Computed values

crystal & symmetry & case & functional & remark & result \\
\hline
CdNa₂Cl₄ (010) surface & Pbam, #55 & 11.8 Å thin film & GGA-PBE & doubtful: it includes the strain energy of another functional's geometry & surface energy per unit area 0.2 J m⁻² \\
MgCa₂Li (110) surface & Fm-3m, #225 & 8.4 Å thin film & GGA-PBE & - & mean nearest-neighbour distance 3.335 Å; vertical distance between the film's topmost and bottommost nuclei 5.413 Å; smallest interatomic separation 3.327 Å \\
ordered SrHf₀.₅Zr₀.₅O₃ & I4/m, #87 & - & r²SCAN & - & volume 14 A^3/atom \\
L10 CuNi & P4/mmm, #123 & neutral vacant copper site, cell size N_atoms = 32 & GGA-PBEsol & - & maximum spin magnetic moment on a single atom 0.155 Bohr magnetons \\
ordered Ga₀.₈Al₀.₂P₀.₄As₀.₆ & R3m, #160 & - & LDA & - & bulk elastic modulus 81 GPa \\
Sc3Hf2ZrFeTe2 & Amm2 & - & GGA-PBE & - & formation energy from the elements -0.6 eV/atom \\
ordered Rb₀.₅K₀.₅AlF₄ & Cmmm, #65 & silicon substituting for aluminum, 1 of 4 replaced & GGA-PBEsol & - & energy of substitution 5.5 eV \\
GaTe & - & 2D form & optB88-vdW & - & valence band maximum below the vacuum level 5.3 eV \\
ordered CuGa₀.₅Al₀.₅O₂ (11-20) surface & P-3m1, #164 & 5.9 Å thin film & GGA-PBE & - & calculated direct gap E_g,dir 0.970 eV \\
AgTi₂ & I4/mmm, #139 & platinum substituting for silver, 1 of 9 replaced & GGA-PBEsol & - & energy of substitution -1.6 eV \\
Ni₂Co₃Ir & P-3m1, #164 & - & PET-OMat-S (machine-learned potential) & - & volume 12 A^3/atom \\
HfSiC₂ & P3m1, #156 & - & GGA-PBEsol & - & effective mass of electrons 0.32 m0 \\
ZrSn2S6 & C2/m & sheet, 2 layers & LDA & - & EA 6.0 eV \\
ZnTa₂Si & Pmmm, #47 & - & r²SCAN & - & calculated band gap 0.0 eV \\
Ti₂SO (010) surface & Imm2, #44 & 6.1 Å thin film & GGA-PBEsol & - & surface energy per unit area 1.6 J m⁻² \\
MnNaK₅Cl₈ & Immm, #71 & - & GGA-PBEsol & - & formation energy from the elements -1.8 eV/atom \\